| formula | space group | system | functional | remark | result |
|---|---|---|---|---|---|
| Mg2Co3Ga | No. 166 | Rh substituting for Co (Rh_Co), 1 in 12 | PBEsol | - | density of states within about 0.4 eV of the Fermi level 0.891 states/eV per atom; spin polarisation near the Fermi level -52.85 %; net spin moment of the cell 13.08 μB; largest spin moment on one atom 1.277 μB |
| CaIrInGa2Al | No. 51 | - | r2SCAN | - | density of states within about 0.4 eV of the Fermi level 0.256 states/eV per atom |
| Hf2ZrTi3N6 | No. 156 | Ta substituting for Hf (Ta_Hf) (site 2 of 2), 1 in 8 | r2SCAN | doubtful: the average over energy may be far from the value at the Fermi level itself, and can even change the other way | density of states within about 0.4 eV of the Fermi level 0.317 states/eV per atom |
| AlB2-type VB2 | P6/mmm | Ru substituting for V, 1 in 8 | LDA | - | density of states within about 0.4 eV of the Fermi level 0.464 states/eV per atom |
| NpAs2 | No. 129 | neutral native As interstitial (As_i), 24-atom cell | HSE06 | - | density of states within about 0.4 eV of the Fermi level 0.328 states/eV per atom; spin polarisation near the Fermi level 11.24 %; net spin moment of the cell 26.79 μB; largest spin moment on one atom 3.323 μB |
| MgNi4Al8 | No. 12 | neutral Mg antisite on the Ni site (Mg_Ni), 26-atom cell | r2SCAN | - | density of states within about 0.4 eV of the Fermi level 0.283 states/eV per atom |
| Cu3Sn | No. 194 | Pd substituting for Sn (Pd_Sn), 1 in 6 | PBEsol | - | density of states within about 0.4 eV of the Fermi level 0.302 states/eV per atom |
| WPt | No. 38 | Pd substituting for Pt (Pd_Pt) (next to 4 Pt and 8 W), 1 in 18 | HSE06 | - | density of states within about 0.4 eV of the Fermi level 0.412 states/eV per atom |
| AgCu2SnSe4 | No. 121 | neutral Sn vacancy (V_Sn), 32-atom cell | BEEF-vdW | - | density of states within about 0.4 eV of the Fermi level 0.640 states/eV per atom |
| MgLa4Co | F-43m | Ir substituting for Co, 1 in 4 | OFR2 | - | density of states within about 0.4 eV of the Fermi level 1.127 states/eV per atom |
| Pt5PbSi | No. 123 | - | LDA | - | density of states within about 0.4 eV of the Fermi level 0.236 states/eV per atom |
| Sc4AgAl3 | No. 47 | - | HSEsol | - | density of states within about 0.4 eV of the Fermi level 0.472 states/eV per atom |